MS1 run on Ca2Au3 (P-3m1) finished: E_form = -0.59 eV atom⁻¹
rVV10 run on ZrWSe2Te2 (P-6m2) (remark: doubtful) finished: volume per atom = 25.3 Å³/atom